Calculated properties

MgN<sub>2</sub>Ti (space group I-42d) | r²SCAN | mean electron effective mass: 0.84 m_e
Sr3Bi2O4Te2 (space group R-3m) | r2SCAN+D3(BJ) | elastic Debye temperature: 207.3 K